Computed values

HSE06 hybrid DFT gives Sr3Sc2O6 (space group I4/mmm) a theoretical energy band gap of 4.03 eV.
HSE06 hybrid DFT predicts that TiW4 (space group I4/m) has a theoretical energy band gap of 0.00 eV.
When unstrained SiO2 (phase not stated) is measured, the band gap is 9.0 eV (indirect). GW (G0W0@r²SCAN) predicts that coesite (SiO2) (space group C2/c) (-2% biaxial strain in the (100) plane) has a theoretical energy band gap of 9.12 eV.
DD-RSH-CAM predicts that C6H14N4O4Te2 (space group P-1) has a theoretical energy band gap of 4.20 eV.
HSE06 hybrid DFT predicts that Cd3Hg2Se4Te (space group R3m) has a theoretical energy band gap of 0.29 eV.
r²SCANh predicts that Rb2MgCdF6 (space group Fm-3m) (+1% biaxial strain in the (001) plane) has a theoretical energy band gap of 6.86 eV.
HSE06 hybrid DFT predicts that Cd6S2SeTe3 (space group Cm) has a theoretical energy band gap of 1.26 eV.
DFT-LDA predicts that CsRbPtC2 (space group P3m1) has a theoretical energy band gap of 1.21 eV.
r2SCAN meta-GGA predicts that GdLu5N6 (space group C2/m) (remark: doubtful: so small a gap may close between the k-points) has a theoretical energy band gap of 0.05 eV.
DD-RSH-CAM predicts that LiYO2 (space group P4/nmm) has a theoretical energy band gap of 4.29 eV.
MS0 gives RbNa2AgO2 (space group I4/mmm) (on the lattice of CsNa2AgO2) a theoretical energy band gap of 2.18 eV.
GGA-PBEsol gives Li7NbO6 (space group R3) (+2% biaxial strain in the (11-20) plane) a theoretical energy band gap of 3.79 eV.
HSE03 gives SrMg2Zn6 (space group Immm) a theoretical energy band gap of 0.00 eV.
Experiment gives unstrained UCoGa (ZrNiAl type, P-62m) a band gap of 0 eV (a metal, no gap). optB88-vdW+SOC predicts that UCoGa (space group P-62m) (+1.6% biaxial strain in the (0001) plane) has a theoretical energy band gap of 0.00 eV.
Experiment gives SiSe2 (phase not stated) a band gap of 2.4 eV. GW (G0W0@r²SCAN) predicts that SiSe2 (space group P2_1/c) has a theoretical energy band gap of 4.03 eV.
HSE12s predicts that CaCoGe (space group P4/nmm) (at 9 GPa) has a theoretical energy band gap of 0.00 eV.
rVV10 gives Rb2Pt4SeS5 (space group Cm) a theoretical energy band gap of 1.15 eV.
HSE06 hybrid DFT predicts that Ti3VB4 (space group Cm) (+1.5% uniaxial strain along [100]) has a theoretical energy band gap of 0.00 eV.
GGA-PBEsol gives Mg2Pb2S3Se (space group Cmm2) a theoretical energy band gap of 0.65 eV.
DFT-LDA predicts that C7H10O5 (space group P1) has a theoretical energy band gap of 4.58 eV.
HSE06 hybrid DFT gives ScTiHf2Pd12 (space group I4/mmm) (-1.5% uniaxial strain along [100]) a theoretical energy band gap of 0.00 eV.
HSE06 hybrid DFT gives MgCrSi4O10 (space group P4/ncc) a theoretical energy band gap of 4.42 eV.
HSE03 gives Cs3FeO4 (space group I4/mmm) a theoretical energy band gap of 0.86 eV.
HSEsol gives C14H12N2Se4 (space group P-1) a theoretical energy band gap of 0.00 eV.